Computed values

Crystal & Method & Remark & Result \\
\hline
oxygen vacancy containing a single hydrogen atom, low-density amorphous InGaZnO4, 5.24 g/cc & HSE06 (relaxed in HSE06) & a learned potential made the glass; not checked against measurements & σ(ΔE) over sites per H for vacancy filling from H2(g), q_empty = 0, q_filled = +1, EF = E_CBM 0.37 eV; σ(ΔE) over sites per H for vacancy filling from H2(g), q_empty = +2, q_filled = +1, EF = E_CBM 0.49 eV \\
an O vacancy holding one H in amorphous In-Ga-Zn oxide (In:Ga:Zn = 1:2:1) & r²SCAN & a learned potential made the glass; not checked against measurements & σ(ΔE) over sites per H for vacancy filling from H2(g), q_empty = 0, q_filled = +1, EF = E_CBM 0.30 eV; σ(ΔE) over sites per H for vacancy filling from H2(g), q_empty = +2, q_filled = +1, EF = E_CBM 0.53 eV \\
an O vacancy holding two H in amorphous In-Ga-Zn oxide (In:Ga:Zn = 2:3:1) & HSE06 (relaxed in HSE06) & a learned potential made the glass; not checked against measurements & σ(ΔE) over sites per H for vacancy filling from H2(g), q_empty = 0, q_filled = 0, EF = E_CBM 0.18 eV; σ(ΔE) over sites per H for vacancy filling from H2(g), q_empty = +2, q_filled = 0, EF = E_CBM 0.43 eV \\
single H substituting for one O in amorphous In–Zn oxide of composition In:Zn = 1:2 & HISS & a learned potential made the glass; not checked against measurements & σ(ΔE) over sites per H for vacancy filling from H2(g), q_empty = 0, q_filled = +1, EF = E_CBM 0.39 eV; σ(ΔE) over sites per H for vacancy filling from H2(g), q_empty = +2, q_filled = +1, EF = E_CBM 0.48 eV \\
O vacancy holding two H in amorphous In-Ga-Zn oxide (In:Ga:Zn = 4:1:1) & DD-PBE0 & a learned potential made the glass; not checked against measurements & σ(ΔE) over sites per H for vacancy filling from H2(g), q_empty = +2, q_filled = 0, EF = E_CBM 0.33 eV \\
O vacancy holding two H in amorphous In-Ga-Zn oxide (In:Ga:Zn = 2:1:1) & HSE06 & a learned potential made the glass; not checked against measurements & σ(ΔE) over sites per H for vacancy filling from H2(g), q_empty = 0, q_filled = 0, EF = E_CBM 0.18 eV; σ(ΔE) over sites per H for vacancy filling from H2(g), q_empty = +2, q_filled = 0, EF = E_CBM 0.28 eV \\
single H substituting for one O in amorphous In–Zn oxide of composition In:Zn = 2:1 & HISS & a learned potential made the glass; not checked against measurements & σ(ΔE) over sites per H for vacancy filling from H2(g), q_empty = 0, q_filled = +1, EF = E_CBM 0.55 eV; σ(ΔE) over sites per H for vacancy filling from H2(g), q_empty = +2, q_filled = +1, EF = E_CBM 0.54 eV \\
an O vacancy holding two H in amorphous In-Zn oxide (In:Zn = 5:1) & HISS & a learned potential made the glass; not checked against measurements & σ(ΔE) over sites per H for vacancy filling from H2(g), q_empty = +2, q_filled = 0, EF = E_CBM 0.24 eV; σ(ΔE) over sites per H for vacancy filling from H2(g), q_empty = 0, q_filled = 0, EF = E_CBM 0.62 eV \\
O vacancy holding two H in amorphous In-Ga-Zn oxide (In:Ga:Zn = 3:1:2) & HSE06 & a learned potential made the glass; not checked against measurements & σ(ΔE) over sites per H for vacancy filling from H2(g), q_empty = 0, q_filled = 0, EF = E_CBM 0.26 eV; σ(ΔE) over sites per H for vacancy filling from H2(g), q_empty = +2, q_filled = 0, EF = E_CBM 0.24 eV \\
an O vacancy holding two H in amorphous Ga-Zn oxide (Ga:Zn = 1:5) & HISS & a learned potential made the glass; not checked against measurements & σ(ΔE) over sites per H for vacancy filling from H2(g), q_empty = 0, q_filled = 0, EF = E_CBM 0.32 eV; σ(ΔE) over sites per H for vacancy filling from H2(g), q_empty = +2, q_filled = 0, EF = E_CBM 0.41 eV \\
hydrogen-occupied oxygen vacancy (one H) in a-In-Ga-Zn-O, metal atomic ratio In:Ga:Zn = 1:1:2 & HISS & a learned potential made the glass; not checked against measurements & σ(ΔE) over sites per H for vacancy filling from H2(g), q_empty = 0, q_filled = +1, EF = E_CBM 0.37 eV; σ(ΔE) over sites per H for vacancy filling from H2(g), q_empty = +2, q_filled = +1, EF = E_CBM 0.52 eV \\
O vacancy holding two H in amorphous In-Ga-Zn oxide (In:Ga:Zn = 1:3:2) & r²SCAN & a learned potential made the glass; not checked against measurements & σ(ΔE) over sites per H for vacancy filling from H2(g), q_empty = 0, q_filled = 0, EF = E_CBM 0.08 eV; σ(ΔE) over sites per H for vacancy filling from H2(g), q_empty = +2, q_filled = 0, EF = E_CBM 0.29 eV \\
two H at a single O vacancy site in In2O3 in the amorphous phase & r²SCAN & a learned potential made the glass; not checked against measurements & σ(ΔE) over sites per H for vacancy filling from H2(g), q_empty = 0, q_filled = 0, EF = E_CBM 0.22 eV; σ(ΔE) over sites per H for vacancy filling from H2(g), q_empty = +2, q_filled = 0, EF = E_CBM 0.29 eV \\
single H substituting for one O in amorphous In–Ga oxide of composition In:Ga = 2:1 & HSE06 & a learned potential made the glass; not checked against measurements & σ(ΔE) over sites per H for vacancy filling from H2(g), q_empty = 0, q_filled = +1, EF = E_CBM 0.22 eV; σ(ΔE) over sites per H for vacancy filling from H2(g), q_empty = +2, q_filled = +1, EF = E_CBM 0.52 eV \\
O vacancy occupied by two H in amorphous In-Zn oxide with In:Zn = 1:1 & HISS & a learned potential made the glass; not checked against measurements & σ(ΔE) over sites per H for vacancy filling from H2(g), q_empty = 0, q_filled = 0, EF = E_CBM 0.12 eV; σ(ΔE) over sites per H for vacancy filling from H2(g), q_empty = +2, q_filled = 0, EF = E_CBM 0.27 eV \\
O vacancy occupied by two H in amorphous In-Ga oxide with In:Ga = 1:5 & HSE06 (relaxed in HSE06) & a learned potential made the glass; not checked against measurements & σ(ΔE) over sites per H for vacancy filling from H2(g), q_empty = 0, q_filled = 0, EF = E_CBM 0.09 eV; σ(ΔE) over sites per H for vacancy filling from H2(g), q_empty = +2, q_filled = 0, EF = E_CBM 0.42 eV \\
hydrogen-occupied oxygen vacancy (one H) in a-In-Ga-Zn-O, metal atomic ratio In:Ga:Zn = 2:1:3 & r²SCAN & a learned potential made the glass; not checked against measurements & σ(ΔE) over sites per H for vacancy filling from H2(g), q_empty = 0, q_filled = +1, EF = E_CBM 0.45 eV; σ(ΔE) over sites per H for vacancy filling from H2(g), q_empty = +2, q_filled = +1, EF = E_CBM 0.41 eV \\
an O vacancy holding one H in amorphous In-Zn oxide (In:Zn = 1:5) & HSE06 & a learned potential made the glass; not checked against measurements & σ(ΔE) over sites per H for vacancy filling from H2(g), q_empty = 0, q_filled = +1, EF = E_CBM 0.32 eV; σ(ΔE) over sites per H for vacancy filling from H2(g), q_empty = +2, q_filled = +1, EF = E_CBM 0.44 eV \\
an O vacancy holding two H in amorphous In-Ga oxide (In:Ga = 1:1) & HSE06 & a learned potential made the glass; not checked against measurements & σ(ΔE) over sites per H for vacancy filling from H2(g), q_empty = 0, q_filled = 0, EF = E_CBM 0.19 eV; σ(ΔE) over sites per H for vacancy filling from H2(g), q_empty = +2, q_filled = 0, EF = E_CBM 0.40 eV \\